Computed values

We ran HSE06 hybrid DFT on Ba2ZrSnO6 (space group No. 148) and found that its highest Γ-point phonon frequency of the simulation cell is 789.7 1/cm.

We ran r2SCAN meta-GGA on Y4Te3Se4 (space group No. 12) and found that its highest Γ-point phonon frequency of the simulation cell is 208.1 1/cm.

When InGa3S4Te2 (space group No. 8) is calculated with r2SCAN meta-GGA, the highest Γ-point phonon frequency of the simulation cell is 375.4 1/cm and the ΔH_mix relative to Ga2S2Te (I41md) and In2S2Te (I41md) is 1.138 meV per atom.

We ran DFT (PBEsol) on K4Ca4BiAs3 (space group No. 107) and found that its highest Γ-point phonon frequency of the simulation cell is 246.1 1/cm and its ΔH_mix relative to KCaAs (P4/nmm) and KCaBi (P4/nmm) is 7.852 meV per atom.

When Ga2PSb (space group No. 122) is calculated with r2SCAN meta-GGA, the highest Γ-point phonon frequency of the simulation cell is 355.4 1/cm.

We ran PET-OMat-S (machine-learned potential) on Hf2VMoGa2 (space group No. 115) and found that its highest Γ-point phonon frequency of the simulation cell is 256.1 1/cm and its ΔH_mix relative to HfVGa (P4/nmm) and HfMoGa (P4/nmm) is -27.68 meV per atom.

When Ra3Sr3SO5 (space group No. 8) is calculated with r2SCAN meta-GGA, the highest Γ-point phonon frequency of the simulation cell is 383.7 1/cm and the ΔH_mix relative to RaSrS2 (R-3m) and RaSrO2 (R-3m) is 55.04 meV per atom.

When Mg2Zr3In3 (space group No. 21) is calculated with MACE-MPA-0 (machine-learned potential), the highest Γ-point phonon frequency of the simulation cell is 246.5 1/cm.

We ran PET-OMat-S (machine-learned potential) on CsRbLi2Br3Cl (space group No. 38) and found that its highest Γ-point phonon frequency of the simulation cell is 329.6 1/cm and its ΔH_mix relative to CsRbLi2Br4 (Amm2) and CsRbLi2Cl4 (Amm2) is 8.564 meV per atom.

We ran r2SCAN meta-GGA on Mo4As7P (space group No. 156) and found that its highest Γ-point phonon frequency of the simulation cell is 413.1 1/cm and its ΔH_mix relative to MoAs2 (P-6m2) and MoP2 (P-6m2) is 6.789 meV per atom.

When Ni5Ge (space group No. 10) is calculated with SevenNet-0 (machine-learned potential), the highest Γ-point phonon frequency of the simulation cell is 251.1 1/cm.

We ran MACE-MPA-0 (machine-learned potential) on Sn5GeS2Se2Te2 (space group Cm) and found that its highest Γ-point phonon frequency of the simulation cell is 201.8 1/cm.

We ran PET-OMat-S+D3(BJ) (machine-learned potential) on Bi2TeSe2 (space group No. 12) and found that its highest Γ-point phonon frequency of the simulation cell is 163.2 1/cm and its ΔH_mix relative to Bi2Te3 (R-3m) and Bi2Se3 (R-3m) is -9.852 meV per atom.

We ran HSE06 hybrid DFT on V2Rh2ZnIn (space group P4mm) and found that its highest Γ-point phonon frequency of the simulation cell is 341.1 1/cm.

When calcium disilicide (space group No. 212) is calculated with HISS, the highest Γ-point phonon frequency of the simulation cell is 469.9 1/cm.

We ran SevenNet-l3i5 (machine-learned potential) on Fe8SbAs3 (space group No. 107) (remark: doubtful: it relaxed to a cell whose proportions differ from the given one's by over 8%) and found that its highest Γ-point phonon frequency of the simulation cell is 254.6 1/cm and its ΔH_mix relative to Fe2As (P4/nmm) and Fe2Sb (P4/nmm) is 4.650 meV per atom.

When ZrTiS6 (space group No. 6) is calculated with GFN1-xTB (tight binding) (remark: doubtful: it relaxed to a cell whose proportions differ from the given one's by over 8%), the highest Γ-point phonon frequency of the simulation cell is 497.2 1/cm.

When Zn2SiGeSb4 (space group No. 82) is calculated with rev-vdW-DF2, the highest Γ-point phonon frequency of the simulation cell is 311.5 1/cm and the ΔH_mix relative to ZnGeSb2 (I-42d) and ZnSiSb2 (I-42d) is 0.195 meV per atom.

When CaFeCoSiP (space group No. 44) is calculated with MACE-MPA-0 (machine-learned potential), the highest Γ-point phonon frequency of the simulation cell is 370.5 1/cm and the ΔH_mix relative to CaCo2SiP (I4mm) and CaFe2SiP (I4mm) is -13.03 meV per atom.

We ran HSE06 hybrid DFT on Cu2GaAlS4 (space group No. 82) and found that its highest Γ-point phonon frequency of the simulation cell is 437.7 1/cm.

We ran r2SCAN meta-GGA on Rb4SeSO6 (space group No. 156) and found that its highest Γ-point phonon frequency of the simulation cell is 954.9 1/cm.

We ran SevenNet-0 (machine-learned potential) on CrC (space group Fm-3m) and found that its highest Γ-point phonon frequency of the simulation cell is 333.8 1/cm.

When Pb2HgS2Se (space group No. 1) is calculated with PET-OMat-S (machine-learned potential), the highest Γ-point phonon frequency of the simulation cell is 249.1 1/cm.

When BaAlInO4 (space group P63) is calculated with r2SCAN meta-GGA, the highest Γ-point phonon frequency of the simulation cell is 924.2 1/cm.

We ran HSE06 hybrid DFT on HfTiZrNi4Sb4 (space group No. 82) and found that its highest Γ-point phonon frequency of the simulation cell is 259.5 1/cm and its ΔH_mix relative to Hf2ZrNi4Sb4 (I-42m) and Ti2ZrNi4Sb4 (I-42m) is 2.522 meV per atom.

When Zr2SnSe5Te (space group No. 8) is calculated with r2SCAN+D3(BJ), the highest Γ-point phonon frequency of the simulation cell is 249.3 1/cm.

We ran DFT (PBEsol) on NaLa2TaS3O3 (space group No. 7) and found that its highest Γ-point phonon frequency of the simulation cell is 638.7 1/cm.

We ran DFT (PBEsol) on SrSn4Se3S2 (space group No. 71) and found that its highest Γ-point phonon frequency of the simulation cell is 223.4 1/cm.

We ran DFT (PBEsol) on spinel magnesium gallate (space group No. 227) and found that its highest Γ-point phonon frequency of the simulation cell is 679.1 1/cm.

When SrCa3Cd2O6 (space group No. 5) is calculated with r2SCAN meta-GGA, the highest Γ-point phonon frequency of the simulation cell is 474.4 1/cm and the ΔH_mix relative to SrCa5O6 (C2/m) and SrCd5O6 (C2/m) is -8.200 meV per atom.

We ran DFT (PBEsol) on NaCeS2 (space group No. 166) and found that its highest Γ-point phonon frequency of the simulation cell is 248.4 1/cm and its maximum local spin moment is 0.884 μ_B.

We ran SevenNet-0 (machine-learned potential) on Ti2AlN (space group No. 12) and found that its highest Γ-point phonon frequency of the simulation cell is 547.1 1/cm.